DFT results

Calculations on ordered InTe₀.₅S₀.₅ (Fmmm) (-0.8% biaxial strain in the (001) plane) with DFT (r2SCAN) yield an E_strain of 0.742 meV per atom and a direction-averaged in-plane stress σip (positive for tension) of -0.470 GPa.
With DFT (LDA), we obtain for NaGe₃P₃ (Pmc2₁) an average electron effective mass of 0.37 m0.
With DFT (r2SCAN), we obtain for silver copper tin antimonide (Ag₁₀Cu₂Sn₃Sb) (Pm) (-0.8% uniaxial strain along [010]) a density of electronic states g(E) within roughly 0.4 eV on either side of the Fermi level of 0.244 states/eV per atom, an E_strain of 0.248 meV per atom and a uniaxial stress (tension positive) of -0.624 GPa.
With PET-OMat-S (machine-learned potential), we obtain for intermetallic Ag₃Cu₃Sn₂ (Pm) (remark: without LO-TO splitting) a top zone-centre optical mode of 182 1/cm.
With DFT-PBE, we obtain for intermetallic AuCu₃Sn₄ (C2/m) an a-axis lattice constant of 12.74 Å, a lattice constant b of 4.268 Å, a c of 7.361 Å, a ρ_calc of 8.748 g/cm³, a mean NN distance of 2.640 Å and a conventional-cell β of 125.1 degrees.
With HSEsol, we obtain for AgInPBr (I2₁2₁2₁) a calculated bandgap energy of 1.27 eV.
With r2SCAN+D4, we obtain for K4Br3Cl (Im-3m) a heat of formation of -2.10 eV atom⁻¹.
Calculations on ordered AlAs₀.₅Sb₀.₅ (R3m) with DFT (LDA) yield a heat of formation of -0.28 eV atom⁻¹.